DFT results

## Nb8AsP7 [Cmm2], at 12 GPa
DFT-r2SCAN results
average volume per atom: 15.3 A^3/atom

## CuCdAlS3 [Cm], +1% biaxial strain in the (001) plane
MACE-MPA-0 (machine-learned potential) results
average volume per atom: 21.2 A^3/atom

## Ta4FeCo [I422]
EAM (force field) results
average volume per atom: 15.7 A^3/atom

## Ge9C [R3m]
DFT-HSE06 results
average volume per atom: 20.8 A^3/atom